DFT results

## Mg5CdZn4Sn2 [I4/mmm]
DFT (PBEsol) results
remark: doubtful: the cell and its end members may not have kept one structure
energy of mixing from Mg3Zn2Sn and Cd3Zn2Sn in the P4/mmm structure: -2.627 meV/atom

## In₃Al₂NP₄ [Imm2, #44]
GFN1-xTB (tight binding) results
shear modulus (Hill average): 29.97 GPa
Young's modulus (Hill average): 78.45 GPa
Poisson's ratio (Hill average): 0.309
Vickers hardness (empirical estimate): 4.526 GPa
longitudinal speed of sound in a polycrystal: 5.181 km/s
transverse speed of sound in a polycrystal: 2.726 km/s